Relaxed structures from a DFT study of interstitial O near the interface of HfO2/SiO2 on Si0.75Ge0.25(001) strained to Si

They can include metastable forms and reference structures, such as a clean host or a free molecule. Learned potentials proposed many of the starting structures, and made any amorphous part.

A periodic cell (Ge44H8Hf66O261Si200), relaxed in HSE06:
579
Lattice="10.8885 10.8885 0 -10.8885 10.8885 0 1.0626 -0.3853 38.1647" pbc="T T T"
O -2.573 8.144 0.145
O -8.047 13.659 0.099
O 2.841 13.658 0.097
O -2.573 19.03 0.146
Si -1.411 9.278 0.206
Si -6.844 14.755 0.231
Si 4.042 14.755 0.23
Si -1.412 20.165 0.207
Si 1.596 1.753 0.337
Si 1.999 7.072 0.296
Si -6.823 9.401 0.282
Si 4.068 9.4 0.283
Si 1.595 12.641 0.337
Si 1.997 17.96 0.296
Si -3.682 6.994 0.406
Si -3.683 17.88 0.408
Si -1.754 3.574 0.497
Si -3.394 12.697 0.503
Si 7.494 12.695 0.502
Si -1.755 14.463 0.498
Si 0.247 8.151 1.505
Ge 2.827 10.954 1.549
Si 0.246 19.038 1.506
Si 3.064 5.514 1.64
Ge -5.302 8.196 1.631
Ge 5.587 8.194 1.633
Si -2.379 10.946 1.641
Si 8.508 10.944 1.641
Ge -8.061 10.954 1.551
Si -5.215 13.674 1.621
Si 5.672 13.674 1.617
Si 3.061 16.401 1.639
Ge -2.584 5.398 1.736
Ge -2.585 16.285 1.741
Ge 0.062 2.767 1.768
Ge 0.062 13.656 1.767
Si -6.594 12.271 2.938
Si 4.293 12.272 2.936
Ge 1.549 4.227 2.996
Si -1.077 6.798 2.954
Si -9.374 9.536 2.971
Si 1.514 9.537 2.97
Ge -3.877 9.628 2.972
Ge 7.011 9.626 2.974
Ge 1.547 15.115 2.998
Si -1.076 17.685 2.957
Si -3.981 4.108 3.13
Si -6.56 6.817 3.102
Si 4.331 6.816 3.106
Si -3.979 14.995 3.138
Si -1.127 1.302 3.172
Si -1.126 12.192 3.173
Ge -2.487 8.168 4.338
Ge -7.96 13.635 4.349
Ge 2.929 13.635 4.35
Ge -2.486 19.055 4.341
Si -2.551 2.729 4.414
Si 0.194 5.521 4.434
Si -7.982 8.213 4.364
Si 2.906 8.215 4.363
Si -5.281 10.944 4.376
Si 5.606 10.945 4.374
Si -2.547 13.616 4.422
Si 0.193 16.408 4.438
Si -5.246 5.488 4.505
Si 5.644 5.488 4.513
Si -10.634 10.856 4.466
Si 0.255 10.857 4.468
Si 1.559 6.873 5.744
Si -3.916 12.272 5.747
Si 6.968 12.276 5.742
Si 1.561 17.757 5.746
Si 1.583 1.381 5.793
Si -1.166 4.109 5.764
Si 4.253 4.118 5.775
Si -3.857 6.845 5.807
Si 7.037 6.844 5.817
Si -1.152 9.533 5.762
Si 9.738 9.531 5.763
Si -6.611 9.561 5.759
Si 4.276 9.565 5.76
Si 1.582 12.271 5.796
Si -1.162 14.997 5.775
Si 4.254 15.009 5.77
Si 0.195 2.743 7.141
Si -2.489 5.49 7.149
Ge 2.896 5.495 7.147
Ge -2.536 10.904 7.127
Ge 8.352 10.911 7.117
Ge -5.281 13.624 7.138
Ge 5.604 13.626 7.136
Ge 2.904 16.383 7.147
Si -5.239 8.207 7.152
Ge 0.175 8.168 7.165
Si 5.651 8.214 7.153
Si -7.931 10.945 7.155
Si 2.958 10.947 7.159
Si 0.205 13.636 7.152
Si -2.486 16.376 7.166
Ge 0.178 19.054 7.164
Si -1.158 1.381 8.512
Ge -3.892 4.143 8.52
Si 1.519 4.121 8.519
Si -6.577 6.834 8.53
Si 4.31 6.835 8.522
Si -3.888 9.545 8.543
Ge -9.325 9.588 8.536
Ge 1.556 9.594 8.537
Si 7.001 9.562 8.538
Si -1.156 12.272 8.513
Ge -3.895 15.025 8.535
Si 1.543 15.008 8.531
Si -1.185 6.821 8.578
Si -6.603 12.272 8.571
Si 4.278 12.281 8.575
Si -1.169 17.703 8.588
Ge -2.535 2.721 9.929
Si 2.918 2.805 9.863
Si -5.254 5.49 9.923
Si 0.18 5.46 9.918
Si 5.621 5.493 9.929
Ge -7.932 8.192 9.947
Si -2.536 8.208 9.936
Ge 2.955 8.189 9.94
Si 8.354 8.215 9.916
Si -5.205 10.921 9.913
Si 0.138 10.916 9.916
Si 5.684 10.939 9.913
Si 11.025 10.903 9.905
Ge -2.531 13.603 9.943
Si 2.932 13.696 9.899
Si 0.216 16.353 9.93
Si 1.541 1.413 11.115
Si 1.523 12.318 11.145
Si -1.197 4.133 11.27
Si 4.27 4.132 11.304
Si 1.521 6.834 11.287
Si -3.914 6.853 11.27
Si 6.978 6.867 11.25
Si -6.517 9.572 11.277
Si 4.362 9.581 11.262
Si 9.688 9.551 11.346
Si -1.159 15.01 11.258
Si 4.318 15.02 11.325
Si 1.555 17.713 11.32
Si -1.215 9.581 11.35
Si -3.887 12.223 11.37
Si 6.992 12.259 11.371
Ge 0.163 2.68 12.529
Ge -7.946 11.005 12.489
Ge 2.947 11.01 12.498
Ge 0.132 13.556 12.597
Ge -2.526 16.405 12.628
Ge -2.572 5.495 12.677
Si 2.927 5.535 12.66
Ge -5.2 8.213 12.747
Si 0.178 8.193 12.667
Ge 5.698 8.219 12.747
Si -5.29 13.599 12.677
Si 5.652 13.638 12.746
Si 3.008 16.451 12.664
Si 0.18 19.058 12.694
Si -2.535 10.922 12.829
Si 8.334 10.904 12.765
Si 1.617 9.608 13.841
Ge 1.613 14.992 13.83
Ge 1.543 4.092 13.885
Si -9.261 9.601 13.852
Si -3.924 14.993 13.934
Si 4.099 7.037 14.042
Si 9.763 12.228 14.044
Si -1.172 6.869 14.069
Si -6.622 12.233 14.059
Si 4.279 12.238 14.061
Si 6.97 15.01 14.143
Si -1.157 17.708 14.115
Si -6.654 6.934 14.176
Si -1.23 12.337 14.161
Ge -3.854 9.551 14.341
Ge 7.051 9.577 14.323
Si 2.629 2.519 15.226
Si -0.003 5.23 15.221
Si 2.631 13.41 15.216
Si 0.135 16.108 15.236
Si 0.538 0.19 15.274
Si -2.197 2.981 15.303
Si -7.647 8.79 15.331
Si 0.49 11.118 15.295
Si -5.058 5.771 15.447
Si 3.248 8.82 15.364
Si -5.844 10.437 15.377
Si 5.067 10.451 15.38
Si -2.655 7.851 15.633
Si 8.224 7.876 15.622
Si -2.322 14.302 15.631
O 1.552 1.391 15.712
O 1.565 12.273 15.697
O -1.1 4.117 15.775
O 6.847 6.998 15.762
O -0.766 14.838 15.777
O -3.837 6.763 15.882
Si -4.334 16.289 15.856
H 0.757 5.835 16.334
H 0.896 16.779 16.315
O -2.986 15.635 16.491
O 3.042 3.304 16.581
O 8.155 13.091 16.636
O 3.039 14.188 16.578
O 0.297 10.269 16.69
O -2.748 13.127 16.701
O 0.287 21.148 16.676
O 2.456 8.668 16.808
H -5.615 10.873 16.784
H 5.302 10.872 16.79
O 2.457 19.555 16.798
O 5.309 5.238 16.889
O 5.129 16.283 16.869
O -2.009 8.079 17.13
O -2.027 18.91 17.133
Si 1.257 9.383 17.667
Si 1.259 20.267 17.653
Si 2.559 3.397 18.119
Si 7.848 13.592 18.144
Si 2.582 14.259 18.125
O 6.451 14.403 18.054
O 1.038 3.99 18.217
O -0.868 5.923 18.175
Si -3.036 13.564 18.238
O -0.797 16.791 18.182
O 1.068 14.849 18.267
Si 5.309 15.522 18.273
O 0.308 19.163 18.349
Si -1.113 7.511 18.366
O 0.318 8.264 18.356
O -4.522 14.226 18.368
Si -5.573 15.45 18.358
Si -1.099 18.367 18.36
O -1.687 3.478 18.624
O 2.674 12.781 18.745
O -1.673 14.348 18.718
O 3.773 4.261 18.786
Si -0.412 4.493 18.803
O -8.939 10.283 18.803
O 1.957 10.263 18.825
O -8.24 12.816 18.758
O 3.821 15.097 18.782
Si -0.387 15.361 18.837
O -3.271 12.24 19.105
O 7.476 12.363 19.099
O -4.941 5.544 19.452
O 5.942 5.554 19.477
Si -8.845 11.647 19.672
Si 2.056 11.637 19.68
O -1.863 7.76 19.808
O -1.865 18.606 19.797
O 0.537 1.248 20.047
O 0.547 12.128 20.047
O 6.659 10.061 20.13
O -4.206 10.014 20.155
O -0.191 4.704 20.376
Si -3.32 11.361 20.433
Si 7.519 11.424 20.402
O -0.161 15.606 20.407
O 9.107 11.128 20.624
O -1.743 11.054 20.719
Si -4.516 5.16 20.97
O -7.984 11.455 21.018
O 2.918 11.454 21.026
Si -4.507 16.052 20.988
Si -0.513 1.011 21.223
Si -0.479 11.881 21.244
O -3.078 4.504 21.254
O -3.069 15.401 21.283
Si -1.697 7.973 21.409
Si -1.688 18.848 21.393
Hf -4.901 8.759 21.479
Hf 6.001 8.772 21.452
O -5.617 15.026 21.611
O 5.26 15.031 21.599
O -4.521 6.631 21.671
O 6.372 6.635 21.686
O 3.246 5.743 21.842
O -0.539 8.92 21.83
O -3.827 12.067 21.786
O 7.043 12.098 21.782
O 3.234 16.632 21.842
O -0.533 19.816 21.776
Hf -1.187 4.443 21.993
O -6.753 8.21 22.048
O 4.16 8.209 22.049
Hf -1.175 15.325 22.004
O -0.863 2.395 22.066
O -0.844 13.268 22.079
O -1.585 6.548 22.232
O -3.046 8.529 22.227
O 7.852 8.533 22.2
O -1.568 17.441 22.247
O 2.842 3.134 22.336
O 1.565 7.695 22.319
O 2.833 14.023 22.338
O 1.543 18.573 22.328
Si 3.88 4.352 22.366
Si 3.871 15.24 22.361
O 0.146 0.262 22.5
Si 3.022 7.174 22.541
O 0.226 11.155 22.511
Si 3.004 18.06 22.545
O -5.491 10.241 22.741
O 5.436 10.226 22.739
Hf -7.762 11.908 22.929
Hf 3.114 11.911 22.94
O 0.381 4.789 23.314
Hf 0.713 9.219 23.313
O 0.383 15.677 23.329
Hf 0.69 20.11 23.298
O -8.303 9.946 23.446
Hf -3.317 6.614 23.497
O 2.614 9.94 23.454
Hf -3.314 17.5 23.496
Hf -4.317 11.718 23.678
Hf 6.571 11.725 23.676
O -6.007 12.804 23.73
O 4.874 12.799 23.73
O 1.579 1.802 23.885
O 1.59 12.703 23.919
O 3.835 4.578 24.02
O -4.427 4.99 23.993
O 3.834 15.47 24.017
O -4.423 15.876 23.998
Hf -0.459 1.528 24.116
O -2.041 4.847 24.114
Hf -0.448 12.418 24.127
O -2.039 15.737 24.123
O 3.352 7.192 24.213
O -5.018 7.592 24.205
O 5.881 7.587 24.225
O -2.483 12.853 24.168
O 8.398 12.853 24.162
O 3.341 18.084 24.216
Hf 1.835 3.813 24.34
Hf -6.455 9.182 24.295
Hf 4.454 9.174 24.292
Hf 1.839 14.71 24.357
O 0.575 7.809 24.835
O 0.567 18.706 24.834
Hf -0.467 6.014 24.897
O -2.163 7.421 24.949
O -0.25 10.594 24.902
O 10.633 10.597 24.9
Hf -0.47 16.91 24.9
O -2.166 18.314 24.952
O -4.673 10.138 25.053
O 6.215 10.146 25.058
Hf 5.038 5.898 25.16
O -7.181 11.2 25.233
O 3.704 11.209 25.244
Hf -3.393 14.475 25.183
Hf 7.49 14.479 25.181
Hf 5.033 16.791 25.156
O 0.109 3.049 25.422
O 0.107 13.939 25.435
O 1.372 5.465 25.622
O 1.367 16.361 25.632
O -4.322 12.548 25.684
O 6.563 12.556 25.683
Hf -6.36 13.061 25.861
Hf 4.527 13.061 25.869
O 2.706 2.989 26.056
O 2.709 13.888 26.073
O -5.309 14.876 26.104
O 5.578 14.883 26.102
Hf 2.156 7.298 26.18
O -7.186 8.761 26.195
O 3.706 8.758 26.191
Hf 2.15 18.193 26.18
O -4.197 6.257 26.491
O 6.692 6.252 26.499
O 3.751 6.007 26.678
O -2.284 9.75 26.683
O 8.604 9.752 26.686
O 3.749 16.901 26.676
O -1.105 5.981 26.773
O -1.109 16.87 26.776
Hf -2.591 7.565 26.946
Hf 8.295 7.565 26.949
Hf -4.064 10.63 26.911
Hf 6.822 10.631 26.917
O 1.451 0.758 27.023
O 1.28 9.105 27.04
Hf -0.365 10.409 26.957
Hf 10.522 10.413 26.954
O 1.452 11.644 27.027
O 1.275 19.996 27.041
O -2.908 3.74 27.074
Hf -7.874 10.459 27.077
Hf 3.016 10.455 27.076
O -2.909 14.625 27.078
O -0.965 12.324 27.21
O 9.924 12.33 27.206
Hf 0.932 2.697 27.323
Hf 0.933 13.582 27.333
O -6.205 11.78 27.51
O 4.689 11.778 27.515
O -4.389 8.812 27.724
O 6.498 8.812 27.725
Hf -4.384 4.905 28.059
Hf -4.382 15.792 28.065
O 1.939 6.884 28.234
O -0.915 7.92 28.182
O 1.94 17.778 28.236
O -0.919 18.807 28.187
O -3.636 12.012 28.343
O 7.255 12.016 28.343
O -0.507 3.899 28.365
O -0.51 14.784 28.369
O 2.237 3.769 28.484
Hf -2.022 13.368 28.543
Hf 8.868 13.373 28.542
O 2.231 14.663 28.493
O -5.987 14.562 28.644
O 4.901 14.561 28.638
Hf 3.378 5.451 28.66
O -2.868 6.161 28.707
Hf 3.376 16.343 28.66
O -2.869 17.047 28.715
Hf -0.936 5.843 28.909
Hf -0.937 16.73 28.913
O -5.674 6.386 29.011
O 5.213 6.386 29.014
O -8.123 9.704 29.039
O 2.769 9.7 29.041
O -0.271 10.311 29.036
O 10.614 10.314 29.034
Hf 0.831 8.494 29.141
Hf 0.826 19.384 29.141
Hf -5.3 12.756 29.362
Hf 5.589 12.758 29.362
O 0.914 1.853 29.523
O 0.917 12.74 29.525
Hf -5.124 8.324 29.553
Hf 5.764 8.323 29.554
O -3.596 14.335 29.573
O 7.292 14.34 29.57
O -5.49 10.473 29.811
O 5.4 10.473 29.814
O -7.164 12.383 30.062
O 3.726 12.384 30.062
O 0.171 6.922 30.275
O 0.171 17.81 30.277
Hf 2.349 2.955 30.366
O -1.627 12.742 30.433
O 9.26 12.745 30.431
Hf 2.351 13.844 30.369
O 2.884 5.09 30.541
O -3.511 8.209 30.535
O 7.377 8.208 30.536
O 2.893 15.98 30.544
Hf -7.284 10.354 30.686
Hf 3.606 10.354 30.687
Hf -0.001 11.357 30.747
Hf 10.886 11.359 30.745
O -1.35 4.633 30.916
O -1.351 15.521 30.918
O 0.899 9.342 31.048
O 0.896 20.232 31.047
O -6.479 8.47 31.059
O 4.411 8.47 31.061
O -5.038 13.366 31.407
O 5.849 13.371 31.406
Hf -2.965 14.111 31.561
Hf 7.923 14.114 31.559
O 1.941 0.831 31.764
O 1.058 3.669 31.828
O 1.943 11.72 31.765
O 1.058 14.56 31.827
Si -0.31 4.478 32.13
Si -3.177 8.396 32.101
Si 7.711 8.395 32.102
Si -0.31 15.368 32.131
O 3.505 3.372 32.224
O -3.818 4.909 32.244
O 3.504 14.259 32.228
O -3.819 15.795 32.245
Hf 0.269 7.848 32.303
Hf 0.268 18.737 32.303
O 2.395 7.198 32.422
O -1.72 7.831 32.36
O -1.011 10.971 32.443
O 9.874 10.972 32.441
O 2.394 18.088 32.422
O -1.721 18.72 32.361
O -3.424 9.938 32.488
O 7.463 9.937 32.489
Hf 2.512 5.171 32.62
Hf 2.512 16.061 32.62
Si -6.063 13.472 32.673
Si 4.826 13.473 32.674
O 0.349 5.794 32.777
O -3.077 12.58 32.799
O 7.809 12.581 32.796
O 0.349 16.684 32.779
O -4.384 7.577 32.912
O 6.504 7.575 32.914
O -7.678 9.826 32.862
O 3.212 9.826 32.864
O -6.642 11.993 33.043
O 4.249 11.993 33.042
O 4.73 5.938 33.106
Hf -6.834 7.939 33.122
Hf 4.054 7.938 33.123
Si -2.479 11.122 33.092
Si 8.407 11.123 33.09
O 4.73 16.828 33.105
O -1.121 3.57 33.237
Si -4.511 5.928 33.25
Si -8.149 11.348 33.152
Si 2.742 11.348 33.153
O -1.12 14.459 33.239
Si 6.377 5.926 33.251
O -5.464 14.186 34.01
O 5.426 14.187 34.01
O 0.297 8.703 34.093
O 0.295 19.592 34.094
O 1.916 0.772 34.467
O 1.918 11.661 34.467
O 2.438 5.19 34.581
O 2.439 16.079 34.581
O -3.702 5.834 34.662
O -2.627 10.941 34.715
O 8.26 10.942 34.713
O -3.702 16.72 34.663
Si -0.909 3.418 34.895
Si -0.909 14.306 34.897
O 3.418 7.598 34.979
O 3.418 18.488 34.978
O 0.617 2.87 35.237
O 0.617 13.759 35.238
O -1.263 4.893 35.436
O -1.626 7.45 35.407
O -2.095 13.373 35.431
O 8.793 13.374 35.43
O -1.263 15.781 35.437
O -1.627 18.337 35.408
O 3.482 2.519 35.493
Si -0.132 8.125 35.526
O 3.483 13.408 35.493
Si -5.782 13.665 35.536
Si 5.106 13.666 35.536
Si -0.133 19.013 35.526
Si 1.952 1.942 35.596
Si -2.403 6.048 35.622
Si 2.44 6.439 35.6
Si 1.952 12.831 35.596
Si -2.404 16.935 35.624
Si 2.441 17.329 35.599
Si -3.087 12.114 35.721
Si 7.801 12.115 35.721
O -4.697 12.442 35.666
O 6.192 12.443 35.668
O 0.936 6.97 35.884
O 0.936 17.859 35.883
O -0.077 9.197 36.776
O -5.451 14.657 36.79
O 5.437 14.659 36.789
O -0.078 20.084 36.777
O 1.864 1.248 37.054
O 2.842 5.87 37.071
O -3.023 5.986 37.12
O 1.864 12.135 37.053
O 2.842 16.759 37.071
O -3.023 16.872 37.121
H -5.116 9.591 37.238
H 5.778 9.589 37.24
O -2.782 11.658 37.23
O 8.108 11.657 37.228
H -0.199 3.625 37.343
H -0.2 14.519 37.346
O -6.876 7.92 37.98
O 4.016 7.919 37.978
